First-principles data

When MoN on top of AlGaN2(10-10) is calculated with r2SCAN with HSE06 band edges (remark: this method failed its lab check), the n-type barrier height is 1.82 eV and the p-type barrier height is 2.37 eV.
We ran a dielectric-dependent hybrid+SOC on β-Al0.5Ga1.5O3/β-Al0.75Ga1.25O3, strained to β-Al0.5Ga1.5O3 (−201) (remark: this method failed a lab check: barrier for holes) and found that its valence band offset Ev(β-Al0.5Ga1.5O3) − Ev(β-Al0.75Ga1.25O3) is 0.089 eV.
We ran r2SCAN meta-GGA on LaC2 on top of 3C-SiC(110) and found that its interfacial energy σ is 1.79 J m⁻².
We ran r2SCAN meta-GGA on Ti in place of Ni at the interface of NiGe(101) on Ge(111) (0.9×10¹⁴ per cm²) (remark: an idealized interface; this method failed its lab check) and found that its ΔE_seg (NiGe bulk → interface) is -0.83 eV.
When PbZrO3/KNbO3, strained to Ba0.5Pb0.5SnO3 (001) is calculated with a dielectric-dependent hybrid+SOC (remark: this method failed a lab check: barrier for electrons), the conduction band offset Ec(KNbO3) − Ec(PbZrO3) is -1.409 eV.
We ran r2SCAN+rVV10 with HSE06 band edges on Ca(111) in contact with SiC(11−20) (4H type) and found that its n-type barrier height is 1.67 eV.
When TiO2(110) (P4_2/mnm) deposited on rhombohedral GeTe(11-20) is calculated with r2SCAN+rVV10, the ideal work of separation (W_sep) is 0.36 J m⁻², the minimum interfacial distance is 1.91 Å and the interfacial dipole is 0.28 eV.
When V6C5(0001) deposited on WB2(0001) is calculated with r2SCAN+rVV10, the ideal work of separation (W_sep) is 6.81 J m⁻², the minimum interfacial distance is 2.10 Å and the Φ(V6C5) − Φ(WB2) is 0.51 eV.
We ran r2SCAN+rVV10 on IrO2(100) deposited on Ta2Ni(110) and found that its ideal work of separation (W_sep) is 6.25 J m⁻², its minimum interfacial distance is 1.90 Å and its Φ(IrO2) − Φ(Ta2Ni) is 2.26 eV.
When SrSn2As2(0001) on top of Sr2ZnN2(001) is calculated with r2SCAN+rVV10 with HSE06 band edges (remark: this method failed a lab check: a barrier's change between two metals on one substrate), the n-type barrier height is 1.18 eV and the p-type barrier height is 0.44 eV.
When Pd(111) on NaCl(001) (rock salt structure) is calculated with r2SCAN+rVV10 with HSE06 band edges, the n-type barrier height is 3.23 eV.
When P42/mnm RuO2(110) on P4/mmm TiAl(001) is calculated with r2SCAN+rVV10, the ideal work of separation (W_sep) is 6.55 J m⁻², the minimum interfacial distance is 1.83 Å and the Φ(RuO2) − Φ(TiAl) is 0.78 eV.
When Pd3S(001) deposited on W2C(010) is calculated with r2SCAN+rVV10, the ideal work of separation (W_sep) is 4.15 J m⁻², the minimum interfacial distance is 2.06 Å and the Φ(Pd3S) − Φ(W2C) is 0.24 eV.
We ran r2SCAN+rVV10 on HfO2(001) (Pbca) deposited on B(01-12) and found that its ideal work of separation (W_sep) is 2.63 J m⁻², its minimum interfacial distance is 1.41 Å and its interfacial dipole is 0.09 eV.
We ran r2SCAN+rVV10 on SiSe2(010) deposited on InP(100) and found that its ideal work of separation (W_sep) is 0.37 J m⁻², its minimum interfacial distance is 3.15 Å and its interfacial dipole is -0.77 eV.
We ran a dielectric-dependent hybrid+SOC on β-Al0.5In0.5GaO3/β-Al1.25In0.5Ga0.25O3, strained to β-Ga2O3 (001) and found that its conduction band offset Ec(β-Al1.25In0.5Ga0.25O3) − Ec(β-Al0.5In0.5GaO3) is 0.439 eV, its calculated band gap Eg of β-Al0.5In0.5GaO3 is 4.815 eV and its calculated band gap Eg of β-Al1.25In0.5Ga0.25O3 is 5.597 eV.
We ran r2SCAN+rVV10 on NiCl2(0001) deposited on Mg4Ta2O9(0001) and found that its ideal work of separation (W_sep) is 0.34 J m⁻², its minimum interfacial distance is 2.75 Å and its interfacial dipole is -0.24 eV.
We ran r2SCAN+rVV10 on CaO(100) deposited on LiTaO3(11-20) and found that its ideal work of separation (W_sep) is 1.02 J m⁻², its minimum interfacial distance is 1.85 Å and its interfacial dipole is -1.45 eV.
We ran r2SCAN+rVV10 with HSE06 band edges on a Mg2GeO4(111)/Li2PdO2(011) heterostructure and found that its valence band offset Ev(Mg2GeO4) − Ev(Li2PdO2) is -1.80 eV and its conduction band offset Ec(Mg2GeO4) − Ec(Li2PdO2) is 0.21 eV.
We ran r2SCAN meta-GGA on TaB2 on top of diamond(100) and found that its interfacial energy σ is 3.94 J m⁻².
We ran r2SCAN+rVV10 on YRh2(111) deposited on Re(10-10) and found that its ideal work of separation (W_sep) is 4.35 J m⁻², its minimum interfacial distance is 2.64 Å and its Φ(YRh2) − Φ(Re) is -1.16 eV.
When Ru7B3(11-20) deposited on BAs(110) is calculated with r2SCAN+rVV10, the minimum interfacial distance is 2.07 Å and the interfacial dipole is -0.27 eV.
When WGe2 on ZnTe(001) is calculated with r2SCAN meta-GGA, the interfacial energy σ is 1.31 J m⁻².
When Cr(110) on BaO-ended BaSnO3(001) (cubic perovskite structure) is calculated with r2SCAN+rVV10 (remark: the interface didn't stay intact; this method failed its lab check), the separation work is 0.74 J m⁻², the effective work of adhesion min(W_sep, 2γ_metal) is 0.74 J m⁻² and the equilibrium contact angle is 140 degrees.